First-principles data

| Compound | Symmetry | Case | Functional | Remark | Result |
|---|---|---|---|---|---|
| PdBiSn | R3m | - | revTPSS | - | computed bandgap 0.00 eV |
| Ga4SbBi3 | P-43m | - | WC | - | average DOS within approximately ±0.2 eV of the Fermi level 0.080 states/eV per atom |
| Ba2FePbO6 | Fm-3m | 12 GPa | HSE12s | not the ground state | net spin moment 0.40 μ_B/atom |
| CSi2 | P3m1 | - | GGA-PBEsol | - | average DOS within approximately ±0.4 eV of the Fermi level 0.203 states/eV per atom |
| LaIrC2 | P4_1 | - | PET-OMat-S (machine-learned potential) | - | E_form -0.34 eV atom⁻¹ |
| Ca4ZnS5 | R-3m | - | PET-MAD-S 1.6 (machine-learned potential) | - | E_form -2.10 eV atom⁻¹ |
| PbZn3SSe3 | Pmm2 | uniaxial [010] strain of +0.5% | r²SCAN | doubtful | hole effective mass (harmonic mean over directions) 0.483 m0 |
| Bi3SbS3 | P2_1/m | - | r²SCAN | - | hole effective mass (harmonic mean over directions) 0.350 m0 |
| Fe6AlSi | P4/mmm | - | GGA-PBEsol | - | lowest zone-center optical phonon frequency (negative if imaginary) 162.5 cm^-1 |
| AgPtB | P-3m1 | - | r2SCAN+D3(BJ)-ATM+SOC | doubtful: the cells may differ in a second way, such as a distortion that only some of them made, so their differences needn't come from the stated change | average DOS within approximately ±0.4 eV of the Fermi level 0.369 states/eV per atom |
| MgCd3Zn2Se6 | Cm | (001) biaxial strain, ε = -1.5% | r²SCAN | - | hole effective mass (harmonic mean over directions) 0.364 m0; E_strain 2.853 meV/atom; avg. in-plane stress (+ = tension) -1.094 GPa |
| Be4RuGe | F-43m | - | HSE | - | average DOS within approximately ±0.2 eV of the Fermi level 0.110 states/eV per atom |
| Ca2MgMoO6 | C2/m | - | GGA-PBEsol | - | ρ 4.284 g/cm3; mean nearest-neighbour distance 2.002 Å; a-axis lattice constant 9.400 Å; lattice parameter b 5.466 Å; c-axis lattice parameter 5.468 Å; β angle of the conventional unit cell 125.1 ° |
| Ti2Nb3Ru5 | P4/mmm | sheared by +1.5% between the [001] and [110] axes | r²SCAN | - | mean nearest-neighbour distance 2.666 Å; shortest Ru–X distance (X in the first shell) 2.630 Å; maximum distance from Ru to its first-shell neighbors 3.335 Å |
| C4H9NO4Se | Pc | 4 GPa | rVV10 | - | conduction-band effective mass 1.85 m0 |
| CaIn2CdCl6 | R3 | - | GGA-PBEsol | - | E_form -1.36 eV atom⁻¹ |
| CaBiSe2Br | C2/m | (001) biaxial strain, ε = +1.5% | GLLB-SC | - | hole effective mass (harmonic mean over directions) 2.874 m0 |
| ScNi4Zn | F-43m | - | HISS | - | average DOS within approximately ±0.2 eV of the Fermi level 0.366 states/eV per atom |
| Pb2CdSnTe4 | R3m | 0.5 GPa | GGA-PBEsol | doubtful: the gap is so narrow that the bands may be crossed or inverted | computed lowest direct band-gap energy E_dir 0.458 eV |
| Ir5Al | P4/mmm | on the lattice of Au5Al | GGA-PBEsol | - | average DOS within approximately ±0.2 eV of the Fermi level 1.385 states/eV per atom |
| TiSi3O8 | P2/m | (001) biaxial strain, ε = +1.5% | optB86b-vdW | doubtful | conduction-band effective mass 1.15 m0 |
| Ge3SiC | Ima2 | - | GGA-PBEsol | - | computed bandgap 0.00 eV |
| CdHgZn2Te4 | Pm | - | HSE | - | computed bandgap 1.23 eV |
| C8H21NO4S | P-1 | - | r2SCAN+D3(BJ) | doubtful: it includes the strain energy of another functional's geometry | E_form -0.46 eV atom⁻¹ |